DFT results

* Ge2SiN4 (Pm): SevenNet-l3i5+D3(BJ) (machine-learned potential) average volume per atom 11.8 Å3/atom
* Ga3In3As2Sb4 (Cm): PET-OMAD-S (machine-learned potential) average volume per atom 29.4 Å3/atom